DFT results

With DFT (r2SCAN), we obtain for the recoil ejection of H from the surface of p(2×2)-reconstructed Si(100) slab (initially adsorbate-free, tilted dimers) with H added at a surface density of 13.5 nm⁻² (kick along the outward normal to the H atom, which has 1 H-Si bond to the surface and is outermost, 1.18 nm² cell at 0 K) (remark: Bader's method divides the host's own bonds unreliably) an average net atomic charge (Bader) per Si atom bonded to it before the recoil is applied of 1.96 e.